formula  space group  functional  L*  a* coordinate in CIELAB color space  yellowness (b*)  C* (CIELAB color)
CaLa2Ru  C2/m  r²SCAN  77  0.00  0.00  0.00
CaCr2P2  I4/mmm  r²SCAN  69  -2  4  5
V2RhIr9  P4/mmm  r²SCAN  87  1  -2  2
BaPt2Zn3  P6/mmm  r²SCAN  80  3  14  15
LaPS  Pnma  r²SCAN  63  -1  -2  2
VMoB  Pnma  r²SCAN  79  1  3  3
Ti4GeSiN2  P-6m2  r²SCAN  78  -1  2  2
Cs3GaTe4  Imm2  r²SCAN+rVV10  49  -3  2  4
Fe2VGe  Fm-3m  r²SCAN  80  0.00  -3  3
MnZn  P4/nmm  r²SCAN  74  4  -3  5
ScZrRhZn  P4mm  r²SCAN  78  -2  8  8
ErCo4B  P6/mmm  r²SCAN  81  1  5  5
MgPd8Sb2  Immm  r²SCAN  82  0.00  5  5
Ag6Au5Zn  Immm  r²SCAN  93  -1  22  22
ScHf4Al  C2/m  r²SCAN  80  0.00  2  2
PtGa  P213  r²SCAN  77  -7  0.00  7
TbNiGe2  Cmcm  r²SCAN  74  2  0.00  2
BaLaAu3  Cmcm  r²SCAN  73  2  4  4
Sr2Ga2Al  C2/m  r²SCAN  74  2  5  5
LaYRu  P21/c  r²SCAN  76  0.00  -1  1
Ba2Pd7Al12  P-6  r²SCAN  77  4  4  6
Sr2Pt3Sn4Ge  P-4m2  r²SCAN  79  0.00  8  8
Y8GaSe4S3  R-3m  r²SCAN  65  5  16  17
SrCu2Al  P63/mmc  r²SCAN  84  -4  7  8
FeNi6Cu  P4/mmm  r²SCAN  86  0.00  1  1
PtTeCl  P42/mmc  r²SCAN+rVV10  77  -4  5  6
Ca2Ir2GaSn3  Cm  r²SCAN  73  1  3  3
SrAg2Zn3  P6/mmm  r²SCAN  88  -2  8  8
HfZrCSb  P-6m2  r²SCAN  77  5  8  10
Sr2Ir3CuGe4  P-4m2  r²SCAN  78  3  7  8
BaRuSi  Cmcm  r²SCAN+rVV10  65  -3  -4  5
YPtSn4  Cmcm  r²SCAN  83  2  0.00  2